DFT results

## ordered Si0.5Sn0.5 in P3m1, #156
PBEsol results
incompressibility: 62 GPa

## SrH2F4 in Fddd, #70
HSE06 results
incompressibility: 47 GPa

## FeSi5 in I4/mcm, #140, lattice parameters set to FeGa5 values
r2SCAN results
incompressibility: 42 GPa

## Ca2GaSe4 in P21/c, #14
PET-OMat-S (machine-learned potential) results
incompressibility: 29 GPa

## TiMo4Co in C2/m, #12
EAM (force field) results
incompressibility: 188 GPa

## Sc4Sb2SiP in P-3m1, #164
MACE-MPA-0 (machine-learned potential) results
incompressibility: 72 GPa

## Fe5CoPt6 in Immm, #71
PET-OMat-S (machine-learned potential) results
incompressibility: 190 GPa

## PdS2Br6 in P-1, #2, lattice parameters set to PdSe2Br6 values
HSE06+D3 results
incompressibility: 4 GPa

## AlGa3Te6 in R-3
MACE-MPA-0 (machine-learned potential) results
incompressibility: 34 GPa

## Hf2V2C3N in R-3m, #166
r2SCAN results
incompressibility: 272 GPa

## NbVRh6 in P-6m2, #187
r2SCAN results
incompressibility: 274 GPa

## Pb2Ti2O5 in Pmmm, #47
MACE-MPA-0 (machine-learned potential) results
incompressibility: 128 GPa